Simulation summary

CuBS2 (I-42d), +1.5% uniaxial strain along [001] | PET-MAD-S 1.6+D3(BJ) (machine-learned potential) | strain-induced change in total energy: 1.141 meV/atom | uniaxial stress (+ tensile, − compressive): 1.779 GPa
Ga3As2Sb (Cm, No. 8) | HSE12 | calculated smallest direct gap: 0.650 eV
NiAgCu3Al2 (Cm, No. 8) | r2SCAN+rVV10 | electronic density of states near the Fermi level (within about 0.4 eV): 0.302 states/eV per atom
Rb2Na2HgAs2 (R-3m, No. 166), lattice fixed to that of K2Na2HgAs2 | r2SCAN meta-GGA | lowest optical phonon frequency at Γ (imaginary shown as negative): 21.85 1/cm
NbAl2 (Pmmn, No. 59) | r2SCAN meta-GGA | mass per unit volume: 4.812 g/cc | avg. NN distance r_NN: 2.812 Å | a-axis lattice constant: 3.430 Å | lattice parameter b: 3.491 Å | c: 8.464 Å | mean bond length between the Nb site and its 12 nearest neighbours: 2.929 Å
ScGaAlN3 (P3m1, No. 156), uniaxial strain ∥ [1-100]: +0.5% | r2SCAN meta-GGA (remark: without LO-TO splitting) | ω_max(Γ): 723 1/cm
griceite (LiF) | DFT (PBEsol) | Hill-averaged shear modulus G_H: 53.74 GPa | aggregate Young's modulus Y (VRH): 130.0 GPa | single-crystal elastic constant C11: 132.6 GPa | single-crystal elastic constant C12: 45.49 GPa | single-crystal elastic constant C44: 61.84 GPa | Poisson's ratio (Voigt–Reuss–Hill average): 0.209 [measured: shear modulus 46 GPa (polycrystal, 298 K), Young's modulus 113 GPa (polycrystal, 298 K), C11 112 GPa (293 K), C12 43.3 GPa (adiabatic), C44 63.5 GPa (cubic, single crystal, 298 K), Poisson's ratio 0.216 (rock salt, 295 K, adiabatic, Hill average from single-crystal constants, ultrasonic pulse)]
La2PbSnO6 (R-3) | DFT (PBEsol) (remark: doubtful) | c-axis lattice thermal conductivity at 300 K: 1.933 W/(m·K)
HgCd2STe2 (C2, No. 5) | r2SCAN meta-GGA | heat of formation: -0.42 eV per atom
BaB2GeO6 (R-3, No. 148), uniaxial strain ∥ [0001]: -1.5% | HSE06 hybrid DFT | calculated band gap E_g: 6.07 eV
ordered AlSb0.75As0.25 (R-3m, No. 166), at 6 GPa | r2SCAN+SOC | electronic density of states near the Fermi level (within about 0.2 eV): 0.367 states/eV per atom
Mg4ZnCu3 (P4/mmm, No. 123) | PET-MAD-S 1.6 (machine-learned potential) | volume: 15.7 Å^3/atom